According to WC, Zn2SSe (R3m, rhombohedral) (remark: doubtful: it includes the strain energy of another functional's geometry) has a relative total energy (Cm phase taken as zero) of 5.58 meV/atom.
At the TPSS level, SiGe (P63/mmc) (remark: doubtful: it includes the strain energy of another functional's geometry) shows a relative total energy (Cm phase taken as zero) of 317.8 meV/atom.
According to GFN1-xTB (tight binding), SnSi2 (Fm-3m, cubic) has a relative total energy (Cm phase taken as zero) of 744.0 meV/atom.
At the GGA-PBE level, MgCdTe2 (I-42d, tetragonal) shows a relative total energy (Cm phase taken as zero) of -2.52 meV/atom.
At the GGA-PBEsol level, SiC (P63/mmc) (remark: doubtful: it includes the strain energy of another functional's geometry) shows a relative total energy (Cm phase taken as zero) of -10.36 meV/atom.
According to r2SCAN+rVV10, B1 GeC (remark: doubtful: it includes the strain energy of another functional's geometry) has a relative total energy (Cm phase taken as zero) of 509.7 meV/atom.
According to vdW-DF-cx, GaAlSb2 (P3m1) (remark: doubtful: it includes the strain energy of another functional's geometry) has a relative total energy (Cm phase taken as zero) of 0.79 meV/atom.
At the GGA-PBE level, CuZr (Cmcm) (remark: doubtful: it includes the strain energy of another functional's geometry) shows a relative total energy (Cm phase taken as zero) of 4.85 meV/atom.
According to PET-OMAD-S (machine-learned potential), AuIn (Pm-3m, cubic) has a relative total energy (Cm phase taken as zero) of 12.28 meV/atom.
At the r2SCAN meta-GGA level, MgZnO2 (P3m1) shows a relative total energy (Cm phase taken as zero) of 1.01 meV/atom.
According to MACE-MPA-0 (machine-learned potential), ZnSiO3 (Ibam, orthorhombic) has a relative total energy (Cm phase taken as zero) of -283.4 meV/atom.